DFT results

According to LDA, xenon in Fmmm has a median of the energy distribution of optical transitions of 9.557 eV and a structural energy difference ΔE relative to the bcc phase of 15.32 meV per atom. According to PBEsol, B1 yttrium nitride (+1.5% [001] uniaxial strain, lateral dimensions fixed) has a median of the energy distribution of optical transitions of 2.051 eV, an E_strain of 3.197 meV per atom and a longitudinal stress in uniaxial tension (+) or compression (−) of 4.769 GPa.